Computed values

crystal, symmetry, system, method, remark, result
quartz (SiO2), P3_221, "complex formed by a K interstitial and substitutional B on the Si site, charge 0, C1 symmetry, local vibrational mode: the highest of 2, in a phonon gap", RPBE at r2SCAN's lattice, "its lab check passed, but had no case like this; the structure may be metastable in r2SCAN", harmonic wavenumber 939 cm^-1
"Si(110), with one H on each top Si atom", -, "band of the bend of SiH bonded to three Si (10 modes per cell) at the reacting site before the step Si-H* + MoO2Cl2 → Si-MoO2Cl* + HCl, 1.3 nm² cell", GGA-PBEsol, -, harmonic vibrational frequency (intensity-weighted average) 588 cm^-1
(0001) face of beta-Si3N4 carrying 6.0 NH2 sites and 6.0 NH sites per nm², -, "gain peak (mostly the N-H stretch of hydrogen-bonded NH bonded to two Si) in the infrared difference spectrum (after less before, reacting groups only, field normal to the surface, 20 cm-1 line width) of the step Mo(CO)6 → Mo(CO)5* + CO, 1.5 nm² cell", r2SCAN+rVV10, such values missed their lab check in r2SCAN+rVV10; the product may have lower forms, harmonic wavenumber 3473 cm^-1